First-principles data

rVV10 run on Te₄Sb₃AsCl₄ (#8), under biaxial strain of -2% in the (001) plane finished: d_max from Te to its first coordination shell = 3.102 Å, lattice strain perpendicular to the (001) planes = 2.174 %
GGA-PBEsol run on VHf₃N₄ (#25) (remark: without LO-TO splitting) finished: maximum zone-center phonon frequency (no LO-TO splitting) = 699 cm⁻¹